{"compound": "Ag solute at the Σ9(221)[1-10] STGB in bcc Mo", "system": "most stable site, one solute atom per 0.89 nm²", "method": "r²SCAN", "nearest Mo neighbour distance from the Ag solute [Å]": 2.59, "net Bader charge of the Ag solute [e]": -0.77, "silver solute atomic volume from Voronoi analysis [Å³]": 16.9}